Calculated properties

melt-quenched amorphous InGaZnO4 (quench rate 3 K/ps), O atom (bonded to 2 In, 1 Ga and 1 Zn; to 1 In, 1 Ga and 1 Zn without the defect; 2.85 Å from the defect) at interstitial H (charge -1; as H on metal; nearest metals Zn at 1.6 Å, Zn at 1.8 Å, Ga at 3.0 Å, Zn at 3.4 Å and Zn at 3.4 Å) | r2SCAN (remark: not checked against measurements; a learned potential made the glass; usually not the lowest form at this charge; includes a lasting rearrangement of the glass; without the cell's charged background, about 0.2 eV higher per unit of positive charge; with the core hole its sign may differ) | initial-state O 1s binding energy relative to the average for oxygen in the defect-free film -0.03 eV | initial-state oxygen 1s core-electron binding energy minus that of the same atom without the defect -0.08 eV
a-In–Ga–Zn–O with cation ratio In:Ga:Zn = 3:1:2, O atom (bonded to 3 In and 1 Zn; 3.56 Å from the defect) at interstitial H (charge -1; as H on metal; nearest metals In at 1.8 Å, Zn at 1.8 Å, In at 2.8 Å, Zn at 2.8 Å and Zn at 3.0 Å) | r2SCAN (remark: not checked against measurements; a learned potential made the glass; usually not the lowest form at this charge; includes a lasting rearrangement of the glass; without the cell's charged background, about 0.2 eV higher per unit of positive charge; with the core hole its sign may differ) | initial-state O 1s binding energy relative to the average for oxygen in the defect-free film 0.05 eV | initial-state oxygen 1s core-electron binding energy minus that of the same atom without the defect 0.00 eV